Computed values

Calculations on monoclinic tin(IV) fluoride (C2/c) (at 4 GPa) with HSE06+D3 yield a calculated VBM–CBM gap of 5.6 eV.
With DFT-HSE06, we obtain for monoclinic Ba₂Ca₂Hg₂AsPBi₂ (Cm) a calculated VBM–CBM gap of 0.3 eV.
With DD-RSH-CAM, we obtain for Ba2SrI6 (P-62m) (+1.6% uniaxial strain along [11-20], other dimensions held) a calculated VBM–CBM gap of 4.5 eV.
With PBEsol+DMFT, we obtain for monoclinic iron palladium platinum telluride (Fe₂PdPtTe₈) (C2/m) (+2% biaxial strain in the (001) plane, other dimensions held) a calculated VBM–CBM gap of 0.0 eV.
With r²SCAN+D4, we obtain for monoclinic C₆H₁₁Cl₃O₂ (P2₁/c) (at 4 GPa) a calculated VBM–CBM gap of 5.7 eV.
With GW (G₀W₀@r²SCAN), we obtain for monoclinic hafnium zirconium molybdenum oxide (HfZrMo₄O₁₆) (C2) (+1% biaxial strain in the (001) plane, other dimensions held) a calculated VBM–CBM gap of 4.5 eV.
Calculations on hexagonal scandium iodide (P6₃/m) (started as P63) with r²SCAN+D3(BJ) yield a calculated VBM–CBM gap of 2.0 eV.
With DFT-HSE06, we obtain for InS (Pnnm) (+1.12% shear strain between [010] and [100]) a calculated VBM–CBM gap of 2.1 eV. When unstrained InS (β, orthorhombic, Pnnm) is measured, the band gap is 2.07 eV (indirect).
With M06-HF, we obtain for trigonal CdHg₅S₅Se (P3m1) a calculated VBM–CBM gap of 5.1 eV.
With TASK, we obtain for trigonal Ga₅Al₃TeSe₇ (P3m1) (at 3 GPa) a calculated VBM–CBM gap of 0.9 eV.
With DFT-HSE06, we obtain for rhombohedral SnGeSeTe (R3m) (+2% biaxial strain in the (10-10) plane, other dimensions held) a calculated VBM–CBM gap of 0.6 eV.
With DFT-r2SCAN, we obtain for monoclinic Cd₈S₆TeSe (Pm) a calculated VBM–CBM gap of 1.4 eV.